GGA-PBEsol run on Na6H4ClF (C2/m) finished: static relative permittivity = 10
GGA-PBEsol run on HfTiV2N4 (Pmm2), +1.6% uniaxial strain along [001] finished: mean density of states in a window of roughly ±0.2 eV centred on E_F = 0.608 states/eV per atom, energy relative to the unstrained structure = 3.027 meV/atom, σ (uniaxial, tension positive) = 6.591 GPa
HSE06 hybrid DFT run on Fe14AlGa (Cmmm) finished: calculated energy gap = 0.0 eV
MVS run on ZrSnPtS6 (zirconium tin platinum sulfide) (P3m1), biaxially strained by +1% in the (0001) plane finished: hole eff. mass (directional harmonic avg.) = 1.986 m0